Q: What does r²SCAN+rVV10 give for the etch step (*Ge)(*Si)(*SiH)SiH + HCl(g) → (*Si)(*SiH)SiHCl + *GeH (HCl breaking the Si-Ge back bond; Ge in place of one of the site's Si neighbours) on Si(100)-(2×1), with one H on each dimer atom (1.18 nm² cell) (remark: not checked against measurements)?
A: The adsorption energy before reaction (negative if bound) is -0.17 eV and the reaction energy (from the separated reactants to the product) is -0.08 eV.

Task: estimate the RPBE//r²SCAN+rVV10 result for the etch step (*O)2SiF2 + CF3(g) → (*O)SiF2(CF3) + *O• (CF3• breaking the Si-O back bond, from the Si side) on amorphous SiO₂ with an areal fluorine density of 4.1 atoms/nm² (at a site with one Si that starts bonded to F at 1.56, F at 1.58, O at 1.60 and O at 1.61 Å, whose 1.61 Å bond breaks, 1.45 nm² cell) (remark: not checked against measurements; one patch of a glass that a learned potential made; one site of one small amorphous model; the surface is metastable, as it has a lower form).
Answer: adsorption energy before reaction (negative if bound) 0.14 eV, reaction energy (from the separated reactants to the product) 2.90 eV and reaction energy (from the separated reactants to the product, at the best site found) 2.15 eV